Computed values

1. isolated As⁰–Rh⁰ atom pair, lab energies for As on stationary Rh, classical scattering off the repulsive wall of the lowest electronic state found: scalar-relativistic r2SCAN (remark: not checked against measurements) nuclear stopping cross section (at 173 eV) 368 eV Å², nuclear stopping cross section (at 518 eV) 720 eV Å², nuclear stopping cross section (at 1728 eV) 1300 eV Å², nuclear stopping cross section (at 5184 eV) 2080 eV Å²
2. isolated Ne⁰–Ag⁰ atom pair, lab energies for Ne on stationary Ag, classical scattering off the repulsive wall of the lowest electronic state found: scalar-relativistic r2SCAN (remark: not checked against measurements) nuclear stopping cross section (at 119 eV) 104 eV Å², nuclear stopping cross section (at 356 eV) 183 eV Å², nuclear stopping cross section (at 1187 eV) 303 eV Å², nuclear stopping cross section (at 3561 eV) 426 eV Å²
3. isolated Sn⁰–Te⁰ atom pair, lab energies for Sn on stationary Te, classical scattering off the repulsive wall of the lowest electronic state found: scalar-relativistic r2SCAN (remark: not checked against measurements) nuclear stopping cross section (at 193 eV) 544 eV Å², nuclear stopping cross section (at 579 eV) 1060 eV Å², nuclear stopping cross section (at 1930 eV) 2020 eV Å², nuclear stopping cross section (at 5791 eV) 3250 eV Å²
4. an isolated pair of neutral Nb and Tl atoms, lowest electronic state found, classical scattering by the repulsive part of the potential, Tl striking Nb at rest, by laboratory energy: scalar-relativistic r2SCAN (remark: not checked against measurements) nuclear stopping cross section (at 320 eV) 775 eV Å², nuclear stopping cross section (at 960 eV) 1480 eV Å², nuclear stopping cross section (at 3200 eV) 2840 eV Å², nuclear stopping cross section (at 9600 eV) 4730 eV Å²